Relaxed structures from a DFT study of interstitial C near the interface of nitrided SiO2 on the polar faces of 4H-SiC

They can include metastable forms and reference structures, such as a clean host or a free molecule. Learned potentials proposed many of the starting structures, and made any amorphous part.

A periodic cell (C84H3N13O62Si122, charge -1, net moment 1 μB), relaxed in r2SCAN:
284
Lattice="11.0972 0 0 -0.4268 11.089 0 -0.4669 -0.38 26.8402" pbc="T T T"
C 7.983 0.697 0.562
C 2.023 2.072 0.737
C 0.223 7.941 0.723
C 10.116 2.925 0.818
C 6.305 6.547 0.765
C 3.319 7.413 0.768
N 5.009 1.368 0.945
C 1.103 5.033 0.935
N 8.369 8.79 0.91
N 5.412 9.578 0.903
N 10.541 10.973 0.916
N 7.102 3.607 0.98
N 4.229 4.228 0.995
N 9.222 5.831 1.031
N 2.444 10.276 0.963
Si 2.917 5.526 1.157
Si 9.722 1.131 1.325
Si 10.048 9.285 1.306
Si 7.101 10.011 1.279
Si 1.576 0.338 1.379
Si 6.678 1.904 1.362
Si 3.766 2.586 1.387
Si 8.77 4.136 1.447
Si 5.833 4.773 1.427
Si 8.024 7.081 1.422
Si 5.011 7.878 1.358
Si 2.005 8.572 1.36
Si 4.138 10.762 1.382
Si 0.737 3.322 1.474
Si -0.188 6.249 1.512
C 9.681 1.135 3.235
C 2.878 5.562 3.223
C 10.124 9.243 3.228
C 7.13 10.035 3.213
C 1.572 0.384 3.274
C 6.709 1.862 3.258
C 3.71 2.588 3.283
C 0.736 3.325 3.332
C 8.829 4.092 3.318
C 5.859 4.84 3.304
C 7.975 7.066 3.302
C 5.004 7.793 3.257
C 1.991 8.513 3.26
C 4.138 10.739 3.275
C -0.133 6.297 3.355
Si 6.274 0.146 3.893
Si 3.283 0.875 3.91
Si 0.297 1.605 3.91
Si 8.405 2.358 3.902
Si 5.422 3.101 3.901
Si 2.458 3.858 3.894
Si 10.545 4.566 3.941
Si 7.551 5.336 3.932
Si 4.555 6.062 3.881
Si 1.61 6.775 3.886
Si 9.686 7.545 3.926
Si 6.699 8.304 3.892
Si 3.707 9.013 3.89
Si 0.721 9.741 3.891
Si 8.837 10.49 3.862
C 6.274 0.144 5.8
C 3.287 0.878 5.808
C 0.297 1.609 5.803
C 8.411 2.357 5.801
C 5.432 3.101 5.798
C 2.447 3.843 5.8
C 10.546 4.574 5.823
C 7.556 5.332 5.819
C 4.575 6.066 5.794
C 1.59 6.794 5.801
C 9.685 7.546 5.816
C 6.699 8.29 5.8
C 3.709 9.012 5.799
C 0.723 9.742 5.795
C 8.835 10.486 5.774
Si 1.58 0.374 6.413
Si 9.688 1.116 6.408
Si 6.704 1.868 6.424
Si 3.724 2.61 6.412
Si 0.739 3.342 6.413
Si 8.831 4.091 6.417
Si 5.847 4.833 6.422
Si 2.875 5.568 6.414
Si -0.124 6.311 6.414
Si 7.979 7.056 6.433
Si 4.992 7.785 6.422
Si 2.005 8.514 6.427
Si 10.116 9.265 6.425
Si 7.128 10.006 6.42
Si 4.139 10.736 6.426
C 1.584 0.372 8.298
C 9.688 1.112 8.292
C 6.706 1.871 8.32
C 3.733 2.612 8.301
C 0.738 3.344 8.303
C 8.827 4.096 8.295
C 5.847 4.829 8.32
C 2.878 5.569 8.305
C -0.131 6.316 8.3
C 7.982 7.051 8.33
C 4.992 7.783 8.323
C 2.005 8.517 8.334
C 10.118 9.268 8.324
C 7.127 10.003 8.32
C 4.14 10.735 8.328
Si -0.117 -0.097 8.947
Si 7.985 0.638 8.946
Si 4.996 1.375 8.948
Si 2.035 2.088 8.898
Si 10.095 2.847 8.878
Si 7.13 3.602 8.944
Si 1.165 5.103 8.899
Si 9.27 5.813 8.942
Si 4.144 4.335 8.954
Si 6.271 6.553 8.954
Si 3.288 7.285 8.963
Si 0.292 8.029 8.961
Si 8.412 8.78 8.952
Si 5.42 9.501 8.956
Si 2.43 10.242 8.963
C 10.088 2.845 10.732
C 7.989 0.643 10.848
C 4.994 1.376 10.848
C 2.046 2.078 10.764
C 7.139 3.607 10.845
C 1.167 5.115 10.766
C 9.273 5.81 10.85
C -0.108 -0.088 10.856
C 4.148 4.337 10.869
C 6.276 6.553 10.854
C 3.281 7.279 10.877
C 0.281 8.027 10.875
C 8.415 8.788 10.85
C 5.415 9.493 10.862
C 2.425 10.238 10.88
Si 0.734 3.344 11.167
Si 1.591 0.404 11.514
Si 9.71 1.153 11.451
Si 6.701 1.883 11.455
Si 3.706 2.61 11.475
Si 8.867 4.073 11.451
Si 5.866 4.831 11.491
Si 2.847 5.55 11.501
Si -0.119 6.285 11.501
Si 7.991 7.056 11.451
Si 4.987 7.76 11.506
Si 1.986 8.505 11.499
Si 10.12 9.29 11.489
Si 7.121 10.008 11.469
Si 4.141 10.736 11.474
C 0.736 3.339 12.893
C 6.686 1.894 13.327
C 8 7.067 13.318
C 9.728 1.181 13.353
C 3.691 2.622 13.388
C 8.903 4.06 13.376
C 5.906 4.842 13.409
C 2.828 5.513 13.443
C 4.97 7.733 13.432
C 1.97 8.497 13.386
C 10.114 9.322 13.402
C 7.113 10.018 13.359
C 4.139 10.723 13.367
C 1.594 0.427 13.51
C -0.126 6.263 13.46
Si 0.361 1.849 13.917
Si 8.409 2.368 13.944
Si 2.216 3.747 13.907
Si -0.371 4.394 13.919
Si 7.663 5.341 13.941
Si 3.686 8.995 13.944
Si 6.258 0.169 13.961
Si 3.337 0.898 14.022
Si 5.426 3.138 14.006
Si 9.678 7.593 13.973
Si 6.701 8.273 13.988
Si 8.807 10.563 13.961
Si 4.554 5.973 14.072
Si 1.571 6.745 14.093
Si 0.72 9.755 14.085
C 0.739 3.31 15.215
H 6.712 8.267 15.47
O 3.643 0.98 15.648
O 8.392 2.199 15.585
O 7.947 5.466 15.559
O 3.49 8.96 15.569
O 8.56 10.746 15.6
N 6.306 0.417 15.706
O 4.558 5.691 15.716
N 9.503 7.79 15.686
N 5.385 3.115 15.769
N 0.737 9.443 15.836
N 1.641 6.812 15.87
Si 7.927 0.761 16.212
Si 5.064 1.474 16.308
H 0.724 3.285 16.305
Si 2.136 8.455 16.31
Si 8.986 6.334 16.448
O 10.361 5.458 16.703
Si -0.621 8.788 16.715
Si 5.021 4.507 16.753
Si 0.618 6.267 17.177
O 6.126 5.188 17.739
O 0.039 7.694 17.731
O 7.922 0.871 17.79
O 3.924 3.936 17.846
O 8.229 6.781 17.774
O 2.599 8.445 17.835
O 9.758 9.692 17.85
O 4.913 1.519 17.922
O 1.18 5.66 18.591
Si 6.882 6.364 18.553
O 5.969 7.696 18.709
O 0.291 0.652 18.823
Si 4.005 2.592 18.766
O 2.519 1.997 18.971
Si 10.019 10.478 19.236
Si 7.633 0.404 19.303
Si 2.474 8.864 19.378
O 2.082 10.433 19.399
O 6.037 10.36 19.353
Si 1.724 0.751 19.582
O 9.015 -0.228 19.809
Si 5.546 8.853 19.767
O 7.442 5.83 19.964
Si 0.684 6.375 20.007
O 3.954 8.788 20.008
O 7.447 1.772 20.138
O 10.141 6.228 20.053
O 1.438 7.834 20.092
O 4.648 2.797 20.219
O -0.366 9.821 20.574
Si 8.83 5.557 20.762
O 8.939 3.929 20.906
O 1.401 0.891 21.174
O 6.233 8.453 21.164
Si 7.93 2.736 21.363
O 1.152 5.619 21.355
Si 5.15 2.595 21.744
Si 0.212 10.694 21.846
O 6.549 3.405 21.903
O 5.532 1.057 22.125
O 8.676 6.239 22.207
O 7.597 10.431 22.161
O 8.653 1.846 22.511
Si 6.609 9.21 22.527
O 3.983 3.008 22.748
O 10.521 0.054 22.784
O 1.276 9.941 22.802
Si 8.963 0.333 23.014
Si 1.343 5.798 22.953
O 2.283 7.061 23.277
O 5.318 9.822 23.272
Si 5.304 0.261 23.521
O 2.013 4.442 23.459
Si 7.845 6.657 23.515
O 7.357 8.183 23.473
O 6.609 5.65 23.715
O 3.732 0.308 23.79
O -0.029 6.039 23.76
Si 3.272 3.658 24.053
Si 2.094 10.399 24.138
O 4.633 7.21 24.259
O 8.611 0.001 24.575
Si 3.075 7.548 24.61
O 4.463 4.535 24.698
Si 5.384 5.852 24.747
O 6.141 0.878 24.785
O 8.77 6.659 24.816
O 2.754 9.114 24.832
O 1.567 0.145 25.136
O 2.649 2.563 25.071
Si 10.204 6.037 25.121
O -0.044 2.161 25.226
O 8.276 2.351 25.358
Si 7.598 0.858 25.53
O 9.923 4.463 25.461
Si 1.445 1.671 25.698
Si 9.734 2.901 25.841
O 2.457 5.352 26.144
O 6.07 6.078 26.189
C 2.733 6.669 26.16
O -0.187 7.099 26.162
H 0.574 4.611 26.694

A periodic cell (C84H3N13O62Si122, charge -2), relaxed in r2SCAN:
284
Lattice="11.0972 0 0 -0.4268 11.089 0 -0.4669 -0.38 26.8402" pbc="T T T"
C 7.979 0.687 0.562
C 2.021 2.064 0.737
C 0.212 7.934 0.723
C 10.109 2.917 0.82
C 6.302 6.542 0.751
C 3.307 7.406 0.789
N 5.005 1.361 0.941
C 1.1 5.02 0.932
N 8.362 8.782 0.912
N 5.405 9.569 0.9
N 10.536 10.966 0.916
N 7.096 3.597 0.978
N 4.223 4.219 0.991
N 9.216 5.822 1.031
N 2.44 10.265 0.963
Si 2.911 5.533 1.155
Si 9.719 1.124 1.328
Si 5.001 7.861 1.343
Si 10.042 9.277 1.306
Si 7.091 10.002 1.281
Si 1.574 0.328 1.382
Si 6.672 1.895 1.363
Si 3.763 2.579 1.387
Si 8.762 4.128 1.448
Si 5.825 4.77 1.419
Si 8.017 7.072 1.422
Si 1.991 8.555 1.359
Si 4.135 10.753 1.384
Si 0.734 3.312 1.473
Si -0.189 6.242 1.51
C 9.675 1.13 3.237
C 2.873 5.56 3.222
C 10.123 9.238 3.23
C 7.127 10.03 3.213
C 1.568 0.381 3.274
C 6.703 1.858 3.259
C 3.705 2.583 3.283
C 0.734 3.321 3.332
C 8.826 4.086 3.319
C 5.856 4.838 3.299
C 7.969 7.06 3.302
C 5.003 7.791 3.256
C 1.988 8.513 3.266
C 4.135 10.735 3.275
C -0.137 6.293 3.354
Si 6.269 0.141 3.889
Si 3.279 0.87 3.908
Si 0.294 1.602 3.908
Si 8.4 2.354 3.901
Si 5.418 3.101 3.898
Si 2.457 3.858 3.893
Si 10.542 4.563 3.939
Si 7.546 5.332 3.928
Si 4.552 6.062 3.872
Si 1.607 6.774 3.879
Si 9.682 7.541 3.924
Si 6.694 8.302 3.892
Si 3.704 9.01 3.889
Si 0.721 9.74 3.893
Si 8.834 10.485 3.861
C 6.273 0.144 5.801
C 3.284 0.878 5.809
C 0.295 1.611 5.804
C 8.409 2.356 5.801
C 5.43 3.101 5.797
C 2.445 3.843 5.8
C 10.543 4.574 5.823
C 7.554 5.332 5.819
C 4.574 6.068 5.791
C 1.587 6.795 5.8
C 9.684 7.546 5.816
C 6.7 8.291 5.801
C 3.707 9.013 5.8
C 0.718 9.745 5.798
C 8.834 10.488 5.775
Si 1.576 0.375 6.414
Si 9.687 1.116 6.407
Si 6.702 1.868 6.421
Si 3.722 2.611 6.411
Si 0.737 3.343 6.411
Si 8.829 4.091 6.416
Si 5.843 4.834 6.419
Si 2.874 5.57 6.411
Si -0.125 6.312 6.413
Si 7.978 7.057 6.432
Si 4.991 7.786 6.418
Si 2.003 8.516 6.424
Si 10.113 9.266 6.425
Si 7.127 10.005 6.419
Si 4.137 10.735 6.424
C 1.582 0.373 8.301
C 9.687 1.112 8.294
C 6.703 1.871 8.32
C 3.731 2.611 8.302
C 0.736 3.345 8.303
C 8.826 4.095 8.296
C 5.845 4.829 8.321
C 2.876 5.57 8.305
C -0.133 6.316 8.301
C 7.979 7.05 8.332
C 4.991 7.783 8.324
C 2.003 8.517 8.335
C 10.117 9.267 8.327
C 7.126 10.003 8.321
C 4.138 10.735 8.329
Si -0.119 -0.098 8.948
Si 7.983 0.637 8.947
Si 4.995 1.375 8.948
Si 2.033 2.089 8.899
Si 10.094 2.846 8.879
Si 7.128 3.602 8.944
Si 1.164 5.103 8.9
Si 9.268 5.812 8.943
Si 4.142 4.336 8.953
Si 6.269 6.553 8.954
Si 3.286 7.286 8.963
Si 0.291 8.028 8.961
Si 8.41 8.779 8.952
Si 5.418 9.502 8.956
Si 2.428 10.241 8.963
C 10.088 2.845 10.735
C 7.987 0.642 10.848
C 4.993 1.375 10.848
C 2.043 2.079 10.766
C 7.137 3.606 10.845
C 1.165 5.114 10.769
C -0.11 -0.088 10.859
C 4.146 4.336 10.871
C 9.273 5.809 10.852
C 6.274 6.553 10.856
C 3.28 7.279 10.877
C 0.279 8.027 10.876
C 8.412 8.788 10.852
C 5.413 9.492 10.863
C 2.423 10.236 10.88
Si 0.733 3.344 11.172
Si 1.593 0.405 11.516
Si 9.708 1.155 11.452
Si 6.7 1.882 11.454
Si 3.703 2.607 11.476
Si 8.865 4.072 11.453
Si 5.865 4.831 11.49
Si 2.844 5.551 11.503
Si -0.119 6.286 11.502
Si 7.99 7.056 11.452
Si 4.985 7.76 11.504
Si 1.984 8.503 11.499
Si 10.118 9.289 11.489
Si 7.118 10.009 11.468
Si 4.138 10.737 11.475
C 0.736 3.338 12.901
C 6.684 1.895 13.328
C 7.999 7.069 13.321
C 9.725 1.182 13.354
C 3.69 2.622 13.39
C 8.903 4.061 13.379
C 5.905 4.842 13.411
C 2.827 5.515 13.446
C 4.969 7.732 13.433
C 1.969 8.499 13.39
C 10.114 9.323 13.405
C 7.112 10.019 13.36
C 4.139 10.722 13.37
C 1.594 0.429 13.511
C -0.126 6.263 13.463
Si 0.359 1.845 13.925
Si 8.407 2.369 13.94
Si 2.218 3.748 13.915
Si -0.373 4.394 13.923
Si 7.663 5.342 13.941
Si 3.686 8.996 13.943
Si 6.256 0.169 13.96
Si 3.336 0.899 14.017
Si 5.423 3.139 14.005
Si 9.679 7.594 13.97
Si 6.7 8.274 13.988
Si 8.807 10.565 13.962
Si 4.553 5.974 14.072
Si 1.571 6.746 14.091
Si 0.719 9.76 14.085
C 0.738 3.31 15.222
H 6.712 8.268 15.47
O 3.64 0.981 15.648
O 8.388 2.201 15.585
O 7.95 5.466 15.561
O 3.493 8.958 15.57
O 8.555 10.746 15.602
N 6.302 0.418 15.708
O 4.561 5.697 15.72
N 9.509 7.791 15.688
N 5.383 3.116 15.772
N 0.739 9.447 15.838
N 1.64 6.814 15.875
Si 7.924 0.763 16.209
Si 5.06 1.476 16.306
H 0.723 3.286 16.312
Si 2.137 8.457 16.308
Si 8.989 6.336 16.447
O 10.361 5.461 16.72
Si -0.617 8.791 16.715
Si 5.021 4.509 16.751
Si 0.62 6.272 17.184
O 6.128 5.188 17.741
O 0.041 7.7 17.736
O 7.922 0.874 17.789
O 3.925 3.942 17.849
O 8.228 6.787 17.771
O 2.599 8.456 17.836
O 4.908 1.522 17.923
O 9.763 9.697 17.851
O 1.185 5.67 18.6
Si 6.884 6.364 18.551
O 5.969 7.695 18.71
O 0.296 0.657 18.826
Si 4.007 2.598 18.769
O 2.52 2.006 18.979
Si 10.023 10.482 19.236
Si 7.636 0.408 19.301
Si 2.477 8.873 19.378
O 2.089 10.443 19.405
O 6.042 10.362 19.352
Si 1.727 0.759 19.588
O 9.018 -0.223 19.806
Si 5.55 8.855 19.768
O 7.448 5.829 19.96
Si 0.69 6.385 20.017
O 3.958 8.794 20.006
O 7.451 1.776 20.134
O 10.146 6.231 20.058
O 1.44 7.847 20.093
O 4.651 2.805 20.221
O -0.364 9.827 20.576
Si 8.834 5.558 20.765
O 8.946 3.93 20.904
O 1.399 0.896 21.179
O 6.236 8.454 21.162
Si 7.933 2.739 21.363
O 1.162 5.643 21.369
Si 5.154 2.608 21.749
O 6.556 3.416 21.896
Si 0.214 10.696 21.853
O 5.546 1.072 22.124
O 8.672 6.241 22.206
O 7.602 10.428 22.154
O 8.653 1.844 22.507
Si 6.611 9.211 22.528
O 10.519 0.054 22.787
O 3.991 3.022 22.754
O 1.28 9.943 22.803
Si 8.961 0.332 23.016
Si 1.349 5.815 22.973
O 2.277 7.077 23.312
O 5.321 9.833 23.262
Si 5.306 0.271 23.517
O 2.017 4.449 23.454
Si 7.839 6.653 23.518
O 7.362 8.183 23.47
O 6.604 5.647 23.709
O 3.73 0.329 23.761
O -0.038 6.03 23.76
Si 3.273 3.669 24.063
Si 2.111 10.405 24.135
O 4.643 7.215 24.207
O 8.601 -0.007 24.572
Si 3.098 7.56 24.642
O 4.465 4.542 24.706
Si 5.377 5.868 24.746
O 6.138 0.879 24.785
O 8.767 6.652 24.814
O 2.808 9.142 24.82
O 1.577 0.148 25.129
O 2.644 2.567 25.068
Si 10.199 6.027 25.126
O -0.047 2.152 25.225
O 8.277 2.339 25.355
Si 7.595 0.851 25.538
O 9.915 4.452 25.455
Si 1.445 1.67 25.702
Si 9.732 2.893 25.846
O 2.452 5.374 26.147
O 6.097 6.074 26.177
C 2.776 6.696 26.18
O -0.198 7.089 26.163
H 0.581 4.605 26.69

A periodic cell (C84H3N13O62Si122), relaxed in r2SCAN:
284
Lattice="11.0972 0 0 -0.4268 11.089 0 -0.4669 -0.38 26.8402" pbc="T T T"
C 8.022 0.7 0.609
C 2.061 2.077 0.737
C 6.35 6.566 0.744
C 0.373 8.101 0.714
C 10.159 2.939 0.848
C 1.254 5.092 0.868
C 3.389 7.339 0.86
N 8.442 8.81 0.92
N 5.458 9.592 0.929
N 10.598 10.993 0.944
N 5.052 1.417 0.955
N 7.14 3.635 0.988
N 4.229 4.322 0.991
N 9.296 5.849 1
N 2.526 10.29 0.992
Si 7.141 10.018 1.317
Si 1.642 0.341 1.416
Si 9.768 1.142 1.369
Si 6.72 1.932 1.389
Si 3.801 2.635 1.384
Si 0.808 3.362 1.45
Si 5.876 4.814 1.431
Si 3.007 5.636 1.413
Si 8.073 7.099 1.398
Si 5.022 7.872 1.37
Si 2.178 8.561 1.402
Si 10.098 9.331 1.359
Si 4.203 10.792 1.406
Si 8.811 4.157 1.456
Si -0.118 6.253 1.457
C 7.182 10.055 3.236
C 1.623 0.412 3.293
C 9.727 1.16 3.258
C 6.755 1.891 3.275
C 3.751 2.624 3.281
C 0.787 3.367 3.312
C 8.875 4.123 3.318
C 5.898 4.869 3.308
C 2.923 5.588 3.314
C -0.067 6.343 3.304
C 8.02 7.083 3.283
C 5.074 7.823 3.29
C 2.048 8.554 3.295
C 10.171 9.274 3.25
C 4.195 10.771 3.294
Si 6.324 0.172 3.915
Si 3.337 0.904 3.924
Si 0.345 1.639 3.916
Si 8.449 2.387 3.918
Si 5.465 3.129 3.915
Si 2.499 3.871 3.932
Si 10.592 4.6 3.929
Si 7.593 5.363 3.937
Si 4.622 6.105 3.928
Si 1.654 6.829 3.925
Si 9.727 7.571 3.919
Si 6.752 8.326 3.913
Si 3.77 9.04 3.919
Si 0.774 9.771 3.918
Si 8.881 10.516 3.891
C 6.317 0.168 5.815
C 3.328 0.904 5.817
C 0.337 1.64 5.805
C 8.45 2.384 5.809
C 5.468 3.125 5.807
C 2.483 3.862 5.82
C 10.587 4.607 5.811
C 7.593 5.356 5.82
C 4.617 6.091 5.82
C 1.623 6.822 5.819
C 9.726 7.565 5.808
C 6.747 8.313 5.816
C 3.753 9.038 5.82
C 0.761 9.77 5.811
C 8.876 10.511 5.79
Si 1.617 0.403 6.425
Si 9.726 1.142 6.419
Si 6.742 1.892 6.438
Si 3.762 2.631 6.431
Si 0.772 3.368 6.425
Si 8.869 4.118 6.421
Si 5.886 4.854 6.44
Si 2.911 5.592 6.432
Si -0.09 6.337 6.426
Si 8.019 7.078 6.444
Si 5.036 7.812 6.443
Si 2.045 8.544 6.446
Si 10.154 9.287 6.436
Si 7.168 10.028 6.44
Si 4.179 10.761 6.443
C 1.612 0.394 8.305
C 9.718 1.133 8.298
C 6.736 1.891 8.33
C 3.762 2.631 8.312
C 0.762 3.365 8.307
C 8.858 4.117 8.297
C 5.878 4.848 8.33
C 2.905 5.59 8.314
C -0.105 6.337 8.305
C 8.013 7.069 8.337
C 5.023 7.804 8.335
C 2.034 8.539 8.344
C 10.147 9.286 8.33
C 7.157 10.023 8.332
C 4.17 10.757 8.339
Si 2.061 2.108 8.906
Si 10.12 2.865 8.888
Si 1.19 5.122 8.905
Si -0.09 -0.078 8.955
Si 8.014 0.657 8.958
Si 5.025 1.395 8.962
Si 7.16 3.62 8.955
Si 4.172 4.354 8.963
Si 9.296 5.83 8.952
Si 6.3 6.572 8.964
Si 3.316 7.307 8.974
Si 0.32 8.048 8.97
Si 8.44 8.798 8.962
Si 5.448 9.521 8.97
Si 2.457 10.264 8.975
C 10.104 2.859 10.739
C 2.062 2.094 10.769
C 1.18 5.129 10.765
C -0.091 -0.071 10.862
C 8.009 0.657 10.857
C 5.013 1.391 10.858
C 7.159 3.621 10.852
C 4.165 4.351 10.87
C 9.29 5.822 10.855
C 6.293 6.567 10.86
C 3.298 7.296 10.881
C 0.299 8.042 10.879
C 8.435 8.802 10.855
C 5.434 9.507 10.871
C 2.443 10.256 10.886
Si 0.749 3.358 11.173
Si 1.607 0.419 11.521
Si 9.727 1.168 11.465
Si 6.721 1.896 11.465
Si 3.721 2.624 11.478
Si 8.883 4.085 11.464
Si 5.88 4.843 11.493
Si 2.858 5.564 11.494
Si -0.104 6.299 11.501
Si 8.007 7.07 11.452
Si 5.003 7.774 11.513
Si 2.003 8.522 11.504
Si 10.138 9.306 11.494
Si 7.14 10.021 11.477
Si 4.159 10.749 11.483
C 0.742 3.349 12.898
C 6.699 1.9 13.336
C 8.007 7.076 13.315
C 9.738 1.192 13.37
C 3.696 2.629 13.387
C 8.91 4.068 13.392
C 5.906 4.846 13.409
C 2.825 5.525 13.419
C 4.977 7.739 13.44
C 1.979 8.512 13.39
C 10.126 9.336 13.403
C 7.126 10.025 13.365
C 4.149 10.73 13.374
C 1.602 0.438 13.516
C -0.119 6.275 13.452
Si 0.371 1.862 13.926
Si 2.224 3.76 13.904
Si -0.364 4.407 13.925
Si 7.659 5.35 13.934
Si 6.27 0.173 13.961
Si 3.342 0.904 14.023
Si 8.416 2.374 13.969
Si 5.429 3.137 14
Si 9.687 7.605 13.96
Si 6.709 8.279 13.992
Si 3.694 9.002 13.955
Si 8.818 10.571 13.974
Si 4.541 5.973 14.055
Si 1.575 6.758 14.075
Si 0.726 9.766 14.094
C 0.755 3.33 15.22
H 6.723 8.271 15.473
O 8.388 2.19 15.615
O 7.912 5.488 15.551
O 3.488 8.956 15.582
O 8.568 10.746 15.616
N 6.31 0.404 15.707
O 3.638 0.967 15.652
O 4.455 5.644 15.683
N 9.501 7.809 15.668
N 5.367 3.092 15.759
N 1.626 6.818 15.851
N 0.735 9.45 15.851
Si 7.923 0.746 16.233
Si 5.064 1.452 16.301
H 0.746 3.306 16.309
Si 2.131 8.452 16.315
Si 8.952 6.366 16.42
Si 4.955 4.476 16.712
O 10.312 5.464 16.66
Si -0.63 8.788 16.714
Si 0.581 6.256 17.117
O 6.069 5.218 17.611
O 8.181 6.856 17.727
O 0.019 7.672 17.723
O 7.88 0.814 17.821
O 2.584 8.421 17.849
O 4.931 1.483 17.919
O 3.918 3.893 17.861
O 9.722 9.656 17.864
O 1.124 5.588 18.509
Si 6.87 6.296 18.476
O 0.297 0.593 18.802
Si 4.012 2.54 18.763
O 5.983 7.592 18.859
O 2.533 1.927 18.962
Si 10.001 10.447 19.239
Si 7.61 0.347 19.337
Si 2.453 8.79 19.402
O 6.047 10.27 19.448
O 2.064 10.363 19.473
Si 1.72 0.699 19.576
O 7.5 5.449 19.683
O 9.016 -0.23 19.845
Si 0.673 6.262 19.939
Si 5.53 8.771 19.871
O 10.132 6.123 20.149
O 1.413 7.725 20.084
O 3.928 8.704 20.052
O 7.398 1.702 20.203
O 4.65 2.714 20.23
O -0.386 9.792 20.584
Si 8.752 5.424 20.691
O 8.932 3.84 21.064
O 1.353 0.897 21.159
O 1.258 5.386 21.186
O 6.16 8.382 21.307
Si 7.886 2.648 21.438
Si 5.097 2.531 21.768
Si 0.187 10.691 21.831
O 8.153 6.264 21.929
O 6.503 3.325 21.986
O 5.429 0.999 22.226
O 7.643 10.29 22.246
O 8.583 1.744 22.588
O 3.878 3.029 22.693
Si 6.623 9.121 22.654
O 10.524 0.022 22.822
Si 1.158 5.643 22.765
O 1.286 9.966 22.77
Si 8.965 0.25 23.08
O 1.775 7.092 23.152
O -0.398 5.641 23.269
Si 7.335 6.449 23.293
O 5.345 9.752 23.41
O 5.829 5.908 23.501
Si 5.289 0.186 23.625
O 1.97 4.548 23.606
O 7.332 8.036 23.611
O 3.731 0.183 23.971
Si 3.174 3.561 24.035
Si 2.008 10.359 24.166
O 8.213 5.633 24.363
O 8.606 -0.071 24.643
Si 9.775 5.576 24.58
Si 2.337 7.447 24.624
O 3.75 6.786 24.81
O 6.134 0.832 24.857
O 4.321 4.285 24.909
Si 4.979 5.757 24.883
O 2.442 8.998 24.887
O 2.482 2.454 24.961
O 1.478 0.043 25.189
O -0.138 1.94 25.251
O 8.242 2.298 25.399
O 10.072 4.274 25.427
Si 7.592 0.797 25.589
O 1.068 6.906 25.594
O 9.987 6.952 25.552
Si 1.372 1.565 25.723
Si 9.716 2.759 25.875
O 5.949 6.096 26.125
C -0.024 7.263 26.194
H 0.811 4.682 26.617
